{"formula": "ZrB2", "sg": "P6/mmm", "case": "AlB2-type crystal, [0001] tensile test, cell otherwise free to relax", "xc": "r²SCAN", "remark": "not checked against measurements", "engineering strain corresponding to the ideal tensile strength [%]": 30}
{"formula": "TaC", "sg": "Fm-3m", "case": "[111] tensile deformation with full transverse and shear relaxation", "xc": "PBEsol", "remark": "not checked against measurements; in r2SCAN an instability sets in before the peak", "engineering strain corresponding to the ideal tensile strength [%]": 35}
{"formula": "TiAl3", "sg": "I4/mmm", "case": "tI8 D0₂₂, stretched along [110] under uniaxial stress", "xc": "PBEsol", "remark": "not checked against measurements", "engineering strain corresponding to the ideal tensile strength [%]": 17.5}
{"formula": "CuPd", "sg": "Pm-3m", "case": "[111] tensile deformation with full transverse and shear relaxation", "xc": "RPBE", "remark": "not checked against measurements; in r2SCAN an instability sets in before the peak", "engineering strain corresponding to the ideal tensile strength [%]": 20}